First-principles data

Sr3Pd2 in R-3 was studied in G0W0 from r2SCAN, where its excited-electron lifetime at 2 eV from one-shot GW equals 4.4 fs, its inelastic mean free path of electrons at 2 eV from one-shot GW equals 0.7 nm, its inelastic mean free path of electrons at 5 eV from one-shot GW equals 0.3 nm, its inelastic lifetime τ of 2 eV holes in the G0W0 approximation equals 11.2 fs and its hole IMFP at 2 eV (G0W0) equals 0.7 nm.

Y2Rh3In in R-3m was studied in G0W0 from r2SCAN, where its excited-electron lifetime at 2 eV from one-shot GW equals 6.6 fs, its inelastic mean free path of electrons at 2 eV from one-shot GW equals 1.59 nm, its inelastic mean free path of electrons at 5 eV from one-shot GW equals 0.6 nm, its inelastic lifetime τ of 2 eV holes in the G0W0 approximation equals 4.6 fs and its hole IMFP at 2 eV (G0W0) equals 1.2 nm.

Within G0W0 from r2SCAN, NbMo4 in R-3m is found to have an excited-electron lifetime at 2 eV from one-shot GW of 17.3 fs, an inelastic mean free path of electrons at 2 eV from one-shot GW of 7.6 nm, an inelastic mean free path of electrons at 5 eV from one-shot GW of 1.4 nm, an inelastic lifetime τ of 2 eV holes in the G0W0 approximation of 10.8 fs and a hole IMFP at 2 eV (G0W0) of 4.8 nm.

B19 MgCd was studied in G0W0 from r2SCAN, where its excited-electron lifetime at 2 eV from one-shot GW equals 12.4 fs, its inelastic mean free path of electrons at 2 eV from one-shot GW equals 17.4 nm, its inelastic mean free path of electrons at 5 eV from one-shot GW equals 2.9 nm, its inelastic lifetime τ of 2 eV holes in the G0W0 approximation equals 9.5 fs and its hole IMFP at 2 eV (G0W0) equals 12.7 nm.

Ca3Au2Bi2 in Cmmm was studied in G0W0 from r2SCAN, where its excited-electron lifetime at 2 eV from one-shot GW equals 11.3 fs, its inelastic mean free path of electrons at 2 eV from one-shot GW equals 4.6 nm, its inelastic mean free path of electrons at 5 eV from one-shot GW equals 0.6 nm, its inelastic lifetime τ of 2 eV holes in the G0W0 approximation equals 5.5 fs and its hole IMFP at 2 eV (G0W0) equals 3.4 nm.

SrRh4Sb2 in P42/mnm was studied in G0W0 from r2SCAN, where its excited-electron lifetime at 2 eV from one-shot GW equals 4.8 fs, its inelastic mean free path of electrons at 2 eV from one-shot GW equals 2.3 nm, its inelastic mean free path of electrons at 5 eV from one-shot GW equals 1.19 nm, its inelastic lifetime τ of 2 eV holes in the G0W0 approximation equals 3.4 fs and its hole IMFP at 2 eV (G0W0) equals 0.6 nm.

Sc2N in R-3m was studied in G0W0 from r2SCAN, where its excited-electron lifetime at 2 eV from one-shot GW equals 2.62 fs, its inelastic mean free path of electrons at 2 eV from one-shot GW equals 0.9 nm, its inelastic mean free path of electrons at 5 eV from one-shot GW equals 0.2 nm, its inelastic lifetime τ of 2 eV holes in the G0W0 approximation equals 1.9 fs and its hole IMFP at 2 eV (G0W0) equals 0.7 nm.

Within G0W0 from r2SCAN, Sb3Te2S2 in C2/m is found to have an excited-electron lifetime at 2 eV from one-shot GW of 5.8 fs, an inelastic mean free path of electrons at 2 eV from one-shot GW of 3.5 nm, an inelastic mean free path of electrons at 5 eV from one-shot GW of 1.5 nm, an inelastic lifetime τ of 2 eV holes in the G0W0 approximation of 12.8 fs and a hole IMFP at 2 eV (G0W0) of 5.2 nm.

Within G0W0 from r2SCAN, tricopper germanide in Pm-3m is found to have an excited-electron lifetime at 2 eV from one-shot GW of 12.7 fs, an inelastic mean free path of electrons at 2 eV from one-shot GW of 15.3 nm, an inelastic mean free path of electrons at 5 eV from one-shot GW of 4.3 nm, an inelastic lifetime τ of 2 eV holes in the G0W0 approximation of 19.2 fs and a hole IMFP at 2 eV (G0W0) of 3.09 nm.

Within G0W0 from r2SCAN, Li6MgAl2 in R-3m is found to have an excited-electron lifetime at 2 eV from one-shot GW of 6.4 fs, an inelastic mean free path of electrons at 2 eV from one-shot GW of 4.8 nm, an inelastic mean free path of electrons at 5 eV from one-shot GW of 1.2 nm, an inelastic lifetime τ of 2 eV holes in the G0W0 approximation of 3.3 fs and a hole IMFP at 2 eV (G0W0) of 2.3 nm.

NbSi in Cmcm was studied in G0W0 from r2SCAN, where its excited-electron lifetime at 2 eV from one-shot GW equals 6.6 fs, its inelastic mean free path of electrons at 2 eV from one-shot GW equals 2.7 nm, its inelastic mean free path of electrons at 5 eV from one-shot GW equals 1.1 nm, its inelastic lifetime τ of 2 eV holes in the G0W0 approximation equals 8.1 fs and its hole IMFP at 2 eV (G0W0) equals 3.5 nm.

Within G0W0 from r2SCAN, SrZnGa in P63/mmc (start: r²SCAN) is found to have an excited-electron lifetime at 2 eV from one-shot GW of 4.3 fs, an inelastic mean free path of electrons at 2 eV from one-shot GW of 3.1 nm, an inelastic lifetime τ of 2 eV holes in the G0W0 approximation of 2.2 fs, a hole IMFP at 2 eV (G0W0) of 1.8 nm and an inelastic mean free path of electrons at 5 eV from one-shot GW of 1.1 nm.